With HSE12s, we obtain for HfCrPt6 (space group P4/mmm) a density of states within about 0.4 eV of the Fermi level of 0.407 states/eV per atom, a spin polarisation near the Fermi level of -19.61 % and a largest spin moment on one atom of 3.579 μB.
With PBEsol, we obtain for a neutral N interstitial in Ba3RuN3 (space group P63/m) (28-atom cell) a density of states within about 0.4 eV of the Fermi level of 0.640 states/eV per atom.
Calculations on the point defect Si$_{Ga}$ in Sr$_5$Ga$_2$Al$_3$Sn (space group P$\bar{6}$m2) (1 in every 6 substituted) with r2SCAN yield a density of states within about 0.4 eV of the Fermi level of 0.301 states/eV per atom.
Calculations on Hf substituting for Sr in Sr2Cu4GeAs3 (space group C222) (1 in 6) with r2SCAN+SOC yield a density of states within about 0.4 eV of the Fermi level of 0.220 states/eV per atom.